Computed values

formula  case  theory  remark  shift of the vacuum level from the unmodified surface (against the potential deep in the slab) [eV]
I-substituted H/4H-SiC(000-1) (one H atop each outermost C, 9.2 H per nm² replaced)  0.98 nm² cell  RPBE//r²SCAN+rVV10  on the hexagonally stacked one of this polytype's two terraces; r2SCAN+rVV10 missed its lab check on level shifts; this coverage is unstable against its neighbours, or a lower structure was missed  1.10
a-Si3N4 with mixed NH2/NH termination (restructured, HCl uptake of 3.4 molecules nm⁻²)  1.16 nm² cell  HSE06//r²SCAN+rVV10  a rebuilt layer, which a real surface needn't reach; one patch of a glass that a learned potential made; the starting surface has a lower form  1.40
Ge(111), with one H on each top Ge atom, after adsorbing 14.4 O per nm²  1.25 nm² cell  r²SCAN+rVV10  a rebuilt layer, which a real surface needn't reach; this method missed its lab check on level shifts  0.93
rearranged form of fluorinated α-Al2O3(1-102), with terminal F and bridging F, after replacing 1.6 O per nm² by 2 F each  1.22 nm² cell  r²SCAN+rVV10  a rebuilt layer, which a real surface needn't reach  1.06
OH/H-terminated GaN(10-10) (OH on every top Ga, H on every top N) with 6.1 OH nm⁻² exchanged for F  0.99 nm² cell  HSE06//r²SCAN+rVV10  -  1.56
bare SrO-terminated tetragonal SrTiO3(001) after adsorption of 2.5 HF per nm²  1.21 nm² cell  rev-vdW-DF2//r²SCAN+rVV10  -  1.53
initially clean wurtzite ZnO(10-10) surface after adsorption of 11.9 H atoms per nm²  1.34 nm² cell  HSE06//r²SCAN+rVV10  a rebuilt layer, which a real surface needn't reach  -1.07
reorganized amorphous SiO2 surface with free OH sites after HF adsorption to a coverage of 2.8 nm⁻²  1.45 nm² cell  r²SCAN+rVV10  a rebuilt layer, which a real surface needn't reach; one patch of a glass that a learned potential made  0.38
initially bare rutile GeO2(110), after replacing 1.9 O per nm² by 2 F each  1.07 nm² cell  r²SCAN+rVV10  sensitive to the slab's thickness  0.50
initially clean InP(110) after adsorption of 10.9 Cl atoms per nm²  1.47 nm² cell  HSE06//r²SCAN+rVV10  a rebuilt layer, which a real surface needn't reach; r2SCAN+rVV10 missed its lab check on level shifts  1.34
hydroxylated monoclinic ZrO2(001), with 7.5 bridging OH per nm², after replacing 7.5 OH per nm² by Br  1.07 nm² cell  HSE06//r²SCAN+rVV10  -  0.92
S-substituted MgO(100) (8.5 O per nm² replaced, starting from the bare surface)  1.41 nm² cell  r²SCAN+rVV10  a rebuilt layer, which a real surface needn't reach  1.46
Cl-terminated Si0.5Ge0.5(100)-(2×1) (one Cl per dimer atom) after adsorption of 13.1 O atoms/nm²  1.23 nm² cell  RPBE//r²SCAN+rVV10  a rebuilt layer, which a real surface needn't reach; one random arrangement of the alloy; r2SCAN+rVV10 missed its lab check on level shifts  -0.20
(010)-oriented α-MoO3 with 3.1 HCl/nm² adsorbed on a previously adsorbate-free surface  1.29 nm² cell  RPBE//r²SCAN+rVV10  a rebuilt layer, which a real surface needn't reach; the slab may be too thin  -1.08
initially bare Si(111), with adatoms and rest atoms (2×2), after adsorbing 5.2 F per nm²  1.53 nm² cell  r²SCAN+rVV10  a rebuilt layer, which a real surface needn't reach; this method missed its lab check on level shifts  0.83
diamond(100)-(2×1), with one H on each dimer atom, after adsorbing 1.0 HCl per nm²  1.01 nm² cell  RPBE//r²SCAN+rVV10  a rebuilt layer, which a real surface needn't reach; r2SCAN+rVV10 missed its lab check on level shifts  0.35